Calculated properties

compound & system & method & remark & result \\
\hline
surface step N2H4* + O* → NH2NH* + OH* on an Ru(0001) slab carrying 11.8 preadsorbed O atoms per nm² & supercell area of 1.02 nm² & harmonic transition-state theory on optB88-vdW//rev-vdW-DF2 & the same calculation in rev-vdW-DF2 missed its lab check on clean surfaces' barriers; the barrier may be too low, as DFT didn't follow the whole path & log10 of the site-normalized forward rate constant in s⁻¹ at unit coverages, 200 °C 4.6; log10 of the site-normalized forward rate constant in s⁻¹ at unit coverages, 300 °C 6.0; log10 of the site-normalized forward rate constant in s⁻¹ at unit coverages, 400 °C 7.0; log10 of the reverse rate constant in s⁻¹ at 300 °C, per site at unit coverages 4.5 \\
CH3CHCH2(ads) → CH3CHCH(ads) + H(ads) on the Rh(111) surface & - & harmonic transition-state theory on optB88-vdW//rev-vdW-DF2 & the same calculation in rev-vdW-DF2 missed its lab check on barriers & log₁₀ of the forward rate constant kf (s⁻¹) at 200 °C 8.3; log₁₀ of the forward rate constant kf (s⁻¹) at 300 °C 9.1; log₁₀ of the forward rate constant kf (s⁻¹) at 400 °C 9.7; log10 of the reverse rate constant in s⁻¹ at 300 °C, per site at unit coverages 8.2; log10 of the probability of reaction per surface impingement from the gas at 300 °C 0.0 \\
elementary step OC(O)C(O)CC(O)O* + * → CC(O)C(O)O* + CO2* on Cu(111) & - & harmonic transition-state theory on rev-vdW-DF2 & this method missed its lab check on barriers & log₁₀ of the forward rate constant kf (s⁻¹) at 200 °C 6.2; log₁₀ of the forward rate constant kf (s⁻¹) at 300 °C 7.6; log₁₀ of the forward rate constant kf (s⁻¹) at 400 °C 8.5; log10 of the reverse rate constant in s⁻¹ at 300 °C, per site at unit coverages 6.2 \\
elementary step Mo(OH)Cl3* + * → MoCl3* + OH* on Mo(110) & - & harmonic transition-state theory on RPBE//rev-vdW-DF2 & the path may rise further; only an estimate, as no saddle converged; further bonds break past the saddle & log₁₀ of the forward rate constant kf (s⁻¹) at 200 °C 10.1; log₁₀ of the forward rate constant kf (s⁻¹) at 300 °C 10.7; log₁₀ of the forward rate constant kf (s⁻¹) at 400 °C 11.1; log10 of the reverse rate constant in s⁻¹ at 300 °C, per site at unit coverages 13.1 \\
the reaction SiH2I* → SiHI* + H* on Si-terminated C54-TiSi2(111) & - & harmonic transition-state theory on r2SCAN+rVV10//rev-vdW-DF2 & the same calculation in rev-vdW-DF2 missed its lab check on barriers & log₁₀ of the forward rate constant kf (s⁻¹) at 200 °C 9.6; log₁₀ of the forward rate constant kf (s⁻¹) at 300 °C 10.2; log₁₀ of the forward rate constant kf (s⁻¹) at 400 °C 10.5; log10 of the reverse rate constant in s⁻¹ at 300 °C, per site at unit coverages 8.2 \\
H loss from cyclo[C(CH2)CHCHCHCH]* to the surface, giving cyclo[C(CH)CHCHCHCH]* + H*, on Ir(111) & - & harmonic transition-state theory on optB88-vdW//rev-vdW-DF2 & the same calculation in rev-vdW-DF2 missed its lab check on barriers & log₁₀ of the forward rate constant kf (s⁻¹) at 200 °C 1.4; log₁₀ of the forward rate constant kf (s⁻¹) at 300 °C 3.4; log₁₀ of the forward rate constant kf (s⁻¹) at 400 °C 4.9; log10 of the reverse rate constant in s⁻¹ at 300 °C, per site at unit coverages 8.4; log10 of the probability of reaction per surface impingement from the gas at 300 °C 0.0 \\
dissociation of adsorbed Al(CH3)Br2 into adsorbed Al(CH3)Br and Br on the Al/Sc-terminated Al3Sc(111) surface & - & harmonic transition-state theory on rev-vdW-DF2 & this method missed its lab check on barriers & log₁₀ of the forward rate constant kf (s⁻¹) at 200 °C 11.2; log₁₀ of the forward rate constant kf (s⁻¹) at 300 °C 11.4; log₁₀ of the forward rate constant kf (s⁻¹) at 400 °C 11.5; log10 of the reverse rate constant in s⁻¹ at 300 °C, per site at unit coverages 9.5; log10 of the probability of reaction per surface impingement from the gas at 300 °C 0.0 \\
CHCHCHCHC(ads) → CCHCHCHC(ads) + H(ads) on NiSi(010) (Ni/Si termination, b < a < c) & - & harmonic transition-state theory on optB88-vdW//rev-vdW-DF2 & the same calculation in rev-vdW-DF2 missed its lab check on barriers; the surface itself rearranges & log₁₀ of the forward rate constant kf (s⁻¹) at 200 °C 0.6; log₁₀ of the forward rate constant kf (s⁻¹) at 300 °C 3.0; log₁₀ of the forward rate constant kf (s⁻¹) at 400 °C 4.6; log10 of the reverse rate constant in s⁻¹ at 300 °C, per site at unit coverages 9.2 \\
the reaction Ti(NH2)I4* → TiI4* + NH2* on N/Ti-terminated TiN(100) & - & harmonic transition-state theory on r2SCAN+rVV10//rev-vdW-DF2 & the same calculation in rev-vdW-DF2 missed its lab check on barriers & log₁₀ of the forward rate constant kf (s⁻¹) at 200 °C -2.5; log₁₀ of the forward rate constant kf (s⁻¹) at 300 °C 0.6; log₁₀ of the forward rate constant kf (s⁻¹) at 400 °C 2.8 \\
dissociation of adsorbed CH2NH into adsorbed CHNH and H on the Al/Ni-terminated NiAl(110) surface & - & harmonic transition-state theory on RPBE//rev-vdW-DF2 & - & log₁₀ of the forward rate constant kf (s⁻¹) at 200 °C 8.3; log₁₀ of the forward rate constant kf (s⁻¹) at 300 °C 9.2; log₁₀ of the forward rate constant kf (s⁻¹) at 400 °C 9.8; log10 of the reverse rate constant in s⁻¹ at 300 °C, per site at unit coverages 8.2; log10 of the probability of reaction per surface impingement from the gas at 300 °C -6.1 \\
the reaction CH3CH2CH3* → CH3CH2CH2* + H* on Ni-terminated δ-Ni2Si(100) (axes b < a < c) & - & harmonic transition-state theory on rev-vdW-DF2 & this method missed its lab check on barriers & log₁₀ of the forward rate constant kf (s⁻¹) at 200 °C 5.1; log₁₀ of the forward rate constant kf (s⁻¹) at 300 °C 6.5; log₁₀ of the forward rate constant kf (s⁻¹) at 400 °C 7.4; log10 of the reverse rate constant in s⁻¹ at 300 °C, per site at unit coverages 9.5; log10 of the probability of reaction per surface impingement from the gas at 300 °C -4.9 \\
elementary step Ti(N(CH3)2)_ad → Ti_ad + N(CH3)2_ad on aluminum-terminated Al3Ti(110) & - & harmonic transition-state theory on optB88-vdW//rev-vdW-DF2 & the same calculation in rev-vdW-DF2 missed its lab check on barriers; the program warned about an electronic state & log₁₀ of the forward rate constant kf (s⁻¹) at 200 °C 3.6; log₁₀ of the forward rate constant kf (s⁻¹) at 300 °C 5.2; log₁₀ of the forward rate constant kf (s⁻¹) at 400 °C 6.3; log10 of the reverse rate constant in s⁻¹ at 300 °C, per site at unit coverages 9.1 \\
the reaction MoO2Br* → MoO2* + Br* on Si-terminated tetragonal MoSi2(112) & - & harmonic transition-state theory on r2SCAN+rVV10//rev-vdW-DF2 & the same calculation in rev-vdW-DF2 missed its lab check on barriers; the surface itself rearranges & log₁₀ of the forward rate constant kf (s⁻¹) at 200 °C 9.9; log₁₀ of the forward rate constant kf (s⁻¹) at 300 °C 10.3; log₁₀ of the forward rate constant kf (s⁻¹) at 400 °C 10.6 \\
SiH2SiH2 dissociation (SiH2SiH2* → 2 SiH2*) on the Si termination of PtSi(011) (b < a < c setting) & - & harmonic transition-state theory on rev-vdW-DF2 & this method missed its lab check on barriers & log₁₀ of the forward rate constant kf (s⁻¹) at 200 °C 1.4; log₁₀ of the forward rate constant kf (s⁻¹) at 300 °C 3.3; log₁₀ of the forward rate constant kf (s⁻¹) at 400 °C 4.6; log10 of the reverse rate constant in s⁻¹ at 300 °C, per site at unit coverages 7.5 \\
elementary step SiH2F2* + * → SiHF2* + H* on TaSi2(10-12) with Si termination & - & harmonic transition-state theory on RPBE//rev-vdW-DF2 & - & log₁₀ of the forward rate constant kf (s⁻¹) at 200 °C 12.6; log₁₀ of the forward rate constant kf (s⁻¹) at 300 °C 12.7; log₁₀ of the forward rate constant kf (s⁻¹) at 400 °C 12.8; log10 of the reverse rate constant in s⁻¹ at 300 °C, per site at unit coverages 10.7; log10 of the probability of reaction per surface impingement from the gas at 300 °C -3.5 \\
reaction Ta(CH3O)* + H* → Ta* + CH3OH* on N-terminated ε-TaN(10-11) & - & harmonic transition-state theory on optB88-vdW//rev-vdW-DF2 & the same calculation in rev-vdW-DF2 missed its lab check on barriers; only an estimate, as no saddle converged & log10 of the site-normalized forward rate constant in s⁻¹ at unit coverages, 200 °C -22.3; log10 of the site-normalized forward rate constant in s⁻¹ at unit coverages, 300 °C -16.3; log10 of the site-normalized forward rate constant in s⁻¹ at unit coverages, 400 °C -12.1; log10 of the reverse rate constant in s⁻¹ at 300 °C, per site at unit coverages 5.4 \\
reaction BN(C(CH3)(NCH(CH3)2))(CH(CH3)2)* → iPr-amd* + B* on Co(0001) & iPr-amd: N,N'-diisopropylacetamidinate & harmonic transition-state theory on optB88-vdW//rev-vdW-DF2 & the same calculation in rev-vdW-DF2 missed its lab check on barriers & log₁₀ of the forward rate constant kf (s⁻¹) at 200 °C -5.2; log₁₀ of the forward rate constant kf (s⁻¹) at 300 °C -2.1; log₁₀ of the forward rate constant kf (s⁻¹) at 400 °C 0.2; log10 of the reverse rate constant in s⁻¹ at 300 °C, per site at unit coverages 9.0 \\
CH2CHC* dissociation to CHCHC* + H* over Si-terminated HfSi(210) (lattice constants b < c < a) & - & harmonic transition-state theory on RPBE//rev-vdW-DF2 & - & log₁₀ of the forward rate constant kf (s⁻¹) at 200 °C 1.3; log₁₀ of the forward rate constant kf (s⁻¹) at 300 °C 3.3; log₁₀ of the forward rate constant kf (s⁻¹) at 400 °C 4.7; log10 of the reverse rate constant in s⁻¹ at 300 °C, per site at unit coverages 6.3 \\
step in which adsorbed Pt(CH3) and adsorbed O react to give adsorbed Pt(CH2) and adsorbed OH on Pt(111) & - & harmonic transition-state theory on optB88-vdW//rev-vdW-DF2 & the same calculation in rev-vdW-DF2 missed its lab check on barriers & log10 of the site-normalized forward rate constant in s⁻¹ at unit coverages, 200 °C -3.1; log10 of the site-normalized forward rate constant in s⁻¹ at unit coverages, 300 °C -0.5; log10 of the site-normalized forward rate constant in s⁻¹ at unit coverages, 400 °C 1.4; log10 of the reverse rate constant in s⁻¹ at 300 °C, per site at unit coverages 1.2 \\